Calculated properties

PBEsol predicts that a neutral Ge vacancy (next to 1 C) in Si6Ge3CSn2 in P1 (36-atom cell) (remark: doubtful: the result may have an error that comes from the set-up or the analysis) has an average outward displacement of the defect's nearest neighbors of 0.432 Å.
PBE gives a neutral vacant indium site (6-fold site) in BaSrIn2O5 in Cc, monoclinic (calculated in a cell of 36 atoms) an average outward displacement of the defect's nearest neighbors of 0.207 Å and a largest displacement magnitude among host-lattice atoms of 0.608 Å.
PBEsol gives a neutral vacant aluminum site (site 2 of 3) in GaAlAs2 in P3m1, trigonal (calculated in a cell of 48 atoms) an average outward displacement of the defect's nearest neighbors of -0.178 Å and a largest displacement magnitude among host-lattice atoms of 0.237 Å.
PBE gives a neutral niobium-on-antimony antisite in Nb6AlSb in Pm-3, cubic (calculated in a cell of 32 atoms) an average outward displacement of the defect's nearest neighbors of -0.023 Å and a largest displacement magnitude among host-lattice atoms of 0.030 Å.
PBE gives a neutral vacant indium site in AgInSeTe in I2_12_12_1, orthorhombic (calculated in a cell of 32 atoms) an average outward displacement of the defect's nearest neighbors of -0.182 Å and a largest displacement magnitude among host-lattice atoms of 0.272 Å.
LDA predicts that a neutral V-on-Ti antisite in TiVO3 in R3c (40-atom cell) (remark: doubtful) has an average outward displacement of the defect's nearest neighbors of -0.012 Å and a largest displacement magnitude among host-lattice atoms of 0.077 Å.
r2SCAN predicts that a neutral chromium-on-silicon antisite in A15 trichromium silicide (calculated in a cell of 32 atoms) has an average outward displacement of the defect's nearest neighbors of -0.003 Å and a largest displacement magnitude among host-lattice atoms of 0.017 Å.
PBE predicts that a neutral vacant carbon site in orthorhombic ditungsten carbide (calculated in a cell of 24 atoms) has an average outward displacement of the defect's nearest neighbors of -0.056 Å and a largest displacement magnitude among host-lattice atoms of 0.063 Å.